Formula & System & Functional & Remark & Result \\
\hline
gas-phase electron-impact dissociative ionization e + ZnBrI → ZnI⁺ + Br + 2e & - & r²SCAN-D4//ωB97X-D3(BJ) & not checked against measurements & 0 K thermochemical threshold energy 12.29 eV \\
O2 adsorbed on Rh(111) precovered with 1.3 (Cp) per nm² & 1.57 nm² cell & optB88-vdW//rev-vdW-DF2 & the same calculation in rev-vdW-DF2 missed its lab check on clean surfaces & surface binding energy of the adsorbate, Eb (negative if bound) -1.88 eV \\
gaseous NbO & name: niobium monoxide & PBE0-D3(BJ)//ωB97X-D3(BJ) & not checked against measurements & vertical ionisation energy (VIE) 7.31 eV; EA_v 0.92 eV; EA (adiabatic) 0.93 eV; first VDE of the corresponding monoanion 0.95 eV \\
wurtzite ZnO containing 50 at.% magnesium relative to total cations & (0001)-oriented film at -1% biaxial strain, single Zn24Mg24O48 special quasirandom structure, monodomain & DFT (LDA) & not checked against measurements & elastic stiffness C11 214 GPa; elastic stiffness C12 128 GPa; elastic stiffness C13 113 GPa; elastic stiffness C33 213 GPa; elastic stiffness C44 42 GPa \\